Calculated properties

With CCSD(T)//ωB97X-D3(BJ), we obtain for dissociative electron attachment to gas-phase SnH(NH2)2 forming NH2⁻ and SnH(NH2) (remark: not checked against measurements) a thermochemical threshold at 0 K of 0.82 eV.

Calculations on the gas-phase dissociative electron attachment e⁻ + SnMe3(tBu) → SnMe3⁻ + tBu with B2GP-PLYP-D3(BJ)//ωB97X-D3(BJ) (remark: not checked against measurements) yield a thermochemical threshold at 0 K of 1.05 eV.

Calculations on dissociative electron attachment to gas-phase Co(PF3)3 forming PF3⁻ and Co(PF3)2 with ωB97M-V//ωB97X-D3(BJ) (remark: not checked against measurements; the double hybrid and the other functionals disagree) yield a thermochemical threshold at 0 K of 1.80 eV.

With CCSD(T)//ωB97X-D3(BJ), we obtain for the gas-phase dissociative electron attachment e⁻ + n-C6H14 → CH3CH2CHCH2CH2CH3⁻ + H (parent molecule: hexane) (remark: not checked against measurements) a thermochemical threshold at 0 K of 4.15 eV.

With CCSD(T)//ωB97X-D3(BJ), we obtain for the gas-phase dissociative ionization e⁻ + InHEt2 → InEt2⁺ + H + 2 e⁻ (remark: not checked against measurements) a thermochemical threshold at 0 K of 8.69 eV.

With B2GP-PLYP-D3(BJ)//ωB97X-D3(BJ), we obtain for the gas-phase dissociative ionization e⁻ + ZnCl2(SMe2) → ZnCl(SMe2)⁺ + Cl + 2 e⁻ (remark: not checked against measurements) a thermochemical threshold at 0 K of 10.48 eV.

With PBE0-D3(BJ)//ωB97X-D3(BJ), we obtain for the gas-phase dissociative ionization e⁻ + Ta(NtBu)H → Ta(NtBu) + H⁺ + 2 e⁻ (remark: not checked against measurements; a ground state's spin is unsure; lacks the spin-orbit correction) a thermochemical threshold at 0 K of 16.38 eV.

With CCSD(T)//ωB97X-D3(BJ), we obtain for the electron-induced ion-pair dissociation of gaseous ReO2(NH2) into NH2⁺ and ReO2⁻ (remark: not checked against measurements; some of this molecule's thresholds have a large triples correction) a thermochemical threshold at 0 K of 13.33 eV.

Calculations on the gas-phase ion-pair formation e⁻ + NMe2 → NMe⁺ (rearranged) + CH3⁻ + e⁻ (parent molecule: dimethylaminyl radical) with ωB97M-V//ωB97X-D3(BJ) (remark: not checked against measurements) yield a thermochemical threshold at 0 K of 10.59 eV.

Calculations on the gas-phase dissociative electron attachment e⁻ + SnMeBr2 → SnMeBr + Br⁻ with r2SCAN-D4//ωB97X-D3(BJ) (remark: not checked against measurements) yield a thermochemical threshold at 0 K of -1.10 eV.

With ωB97M-V//ωB97X-D3(BJ), we obtain for the gas-phase ion-pair formation e⁻ + SiCl3(NEt2) → SiCl2(NEt2)⁺ + Cl⁻ + e⁻ (remark: not checked against measurements) a thermochemical threshold at 0 K of 7.66 eV.

Calculations on the gas-phase dissociative ionization e⁻ + CoCl2(AsH3) → CoCl(AsH3) + Cl⁺ + 2 e⁻ with ωB97M-V//ωB97X-D3(BJ) (remark: not checked against measurements) yield a thermochemical threshold at 0 K of 16.51 eV.

Calculations on the ionizing collision of an electron with a free CFBrI molecule producing CFBr + I⁺ + 2e with ωB97M-V//ωB97X-D3(BJ) (remark: not checked against measurements) yield a thermochemical threshold at 0 K of 11.49 eV.

Calculations on the gas-phase dissociative ionization e⁻ + ZnCl(NC4H8) → ZnCl + NC4H8⁺ (rearranged) + 2 e⁻ (ligand: pyrrolidino) with B2GP-PLYP-D3(BJ)//ωB97X-D3(BJ) (remark: not checked against measurements) yield a thermochemical threshold at 0 K of 8.02 eV.

Calculations on the electron-attachment-induced cleavage of vapor-phase TiCl3(OCH2CF3) into neutral TiCl2(OCH2CF3) and the atomic chlorine anion with r2SCAN-D4//ωB97X-D3(BJ) (remark: not checked against measurements) yield a thermochemical threshold at 0 K of 0.67 eV.

Calculations on the gas-phase dissociative ionization e⁻ + GaFCl → GaF + Cl⁺ + 2 e⁻ with CCSD(T)//ωB97X-D3(BJ) (remark: not checked against measurements) yield a thermochemical threshold at 0 K of 14.69 eV.

Calculations on the ionizing collision of an electron with a free WF5(NCO) molecule producing WF4(NCO) + F⁺ + 2e with B2GP-PLYP-D3(BJ)//ωB97X-D3(BJ) (remark: not checked against measurements) yield a thermochemical threshold at 0 K of 22.25 eV.

With CCSD(T)//ωB97X-D3(BJ), we obtain for the gas-phase dissociative ionization e⁻ + BMe2Br → BMe2⁺ + Br + 2 e⁻ (remark: not checked against measurements) a thermochemical threshold at 0 K of 10.60 eV.

Calculations on the gas-phase dissociative ionization e⁻ + W(NH3) → W⁺ + NH3 + 2 e⁻ with B2GP-PLYP-D3(BJ)//ωB97X-D3(BJ) (remark: not checked against measurements) yield a thermochemical threshold at 0 K of 8.72 eV.

Calculations on the gas-phase dissociative ionization e⁻ + Sn(GeH3)Cl3 → Sn(GeH3)Cl2⁺ + Cl + 2 e⁻ with B2GP-PLYP-D3(BJ)//ωB97X-D3(BJ) (remark: not checked against measurements) yield a thermochemical threshold at 0 K of 11.13 eV.

With r2SCAN-D4//ωB97X-D3(BJ), we obtain for the gas-phase ion-pair formation e⁻ + Ru(NMe2)2 → Ru(NMe2)⁺ + NMe2⁻ + e⁻ (remark: not checked against measurements; a ground state's spin is unsure) a thermochemical threshold at 0 K of 9.19 eV.

Calculations on the gas-phase dissociative ionization e⁻ + Te(vinyl) → Te + C2H3⁺ + 2 e⁻ with B2GP-PLYP-D3(BJ)//ωB97X-D3(BJ) (remark: not checked against measurements) yield a thermochemical threshold at 0 K of 11.21 eV.

With B2GP-PLYP-D3(BJ)//ωB97X-D3(BJ), we obtain for the gas-phase dissociative ionization e⁻ + GaCl2(OSiH3) → GaCl2 + SiH3O⁺ (rearranged) + 2 e⁻ (remark: not checked against measurements) a thermochemical threshold at 0 K of 10.62 eV.

Calculations on the gas-phase dissociative electron attachment e⁻ + n-C3F7OCF=CF2 → CF2CFOCF2CF2 + CF3⁻ (parent molecule: perfluoro(propyl vinyl ether)) with PBE0-D3(BJ)//ωB97X-D3(BJ) (remark: not checked against measurements) yield a thermochemical threshold at 0 K of 2.16 eV.

Calculations on dissociative ionization of gas-phase InHCl by electron impact to give InH⁺ + Cl + 2e⁻ with PBE0-D3(BJ)//ωB97X-D3(BJ) (remark: not checked against measurements) yield a thermochemical threshold at 0 K of 10.70 eV.

Calculations on the gas-phase ion-pair formation e⁻ + Co(O)H → CoO⁺ + H⁻ + e⁻ with B2GP-PLYP-D3(BJ)//ωB97X-D3(BJ) (remark: not checked against measurements) yield a thermochemical threshold at 0 K of 10.68 eV.

Calculations on the gas-phase dissociative ionization e⁻ + GeCl2(NMe3) → GeCl2⁺ + NMe3 + 2 e⁻ with ωB97M-V//ωB97X-D3(BJ) (remark: not checked against measurements) yield a thermochemical threshold at 0 K of 11.27 eV.

Calculations on dissociative ionization of gas-phase SiHF2Cl by electron impact to give SiHF2⁺ + Cl + 2e⁻ with B2GP-PLYP-D3(BJ)//ωB97X-D3(BJ) (remark: not checked against measurements) yield a thermochemical threshold at 0 K of 13.28 eV.

With B2GP-PLYP-D3(BJ)//ωB97X-D3(BJ), we obtain for the OsF3⁻ + O dissociation channel of electron attachment to an isolated OsOF3 molecule (remark: not checked against measurements) a thermochemical threshold at 0 K of 2.97 eV.

Calculations on the gas-phase ion-pair formation e⁻ + MoO2Cl2(OMe2) → MoO2Cl2⁻ + Me2O⁺ + e⁻ with r2SCAN-D4//ωB97X-D3(BJ) (remark: not checked against measurements) yield a thermochemical threshold at 0 K of 7.50 eV.

With ωB97M-V//ωB97X-D3(BJ), we obtain for dissociative ionization of gas-phase ClO3 by electron impact to give ClO2⁺ + O + 2e⁻ (remark: not checked against measurements) a thermochemical threshold at 0 K of 12.05 eV.

With PBE0-D3(BJ)//ωB97X-D3(BJ), we obtain for the gas-phase ion-pair formation e⁻ + InH2(SMe) → InH(SMe)⁺ + H⁻ + e⁻ (remark: not checked against measurements) a thermochemical threshold at 0 K of 8.97 eV.